Computed values

Q: What does r²SCAN give for CaOSe [P-43m, no. 215] (element: Se)?
A: The mean screening shift of Se 3d5/2 is 0.98 eV.

Q: What does r²SCAN give for TiH2Se3 [P21, no. 4] (element: Se)?
A: The mean screening shift of Se 3d5/2 is 0.72 eV.